DFT results

| Crystal | System | Functional | Remark | NQCC C_Q for ¹⁷O [MHz] |
|---|---|---|---|---|
| a-InGaZnO₄ (cooling rate 3 K/ps) | O atom (bonded to 2 In and 1 Ga; 2.83 Å from the defect) at interstitial H (charge +1; as a hydroxyl; nearest metals Ga at 2.5 Å, Ga at 2.6 Å, In at 2.6 Å, In at 2.7 Å and In at 2.7 Å) | LAK on r2SCAN geometries | such values missed their lab check; a learned potential made the glass | 3.62 |